* pristine Mo(100) after an uptake of 7.6 S atoms nm⁻², recoil ejection of MoS from the surface, kick along the outward normal to the group MoS as a whole with ligands that it shared with its neighbours, which has 9 Mo-Mo, 3 Mo-S and 4 S-Mo bonds to the surface and whose Mo lies 1.25 Å below the highest atom, 0.79 nm² cell at 0 K, one trajectory after a recoil of 10.25 eV: r2SCAN molecular dynamics force pulling the MoS back (at 14.51 fs) 4.54 eV/Å, force pulling the MoS back (at 29.52 fs) 3.99 eV/Å, force pulling the MoS back (at 45.95 fs) 2.58 eV/Å, force pulling the MoS back (at 64.47 fs) 1.90 eV/Å, force pulling the MoS back (at 86.5 fs) 1.87 eV/Å, force pulling the MoS back (at 111.7 fs) 1.54 eV/Å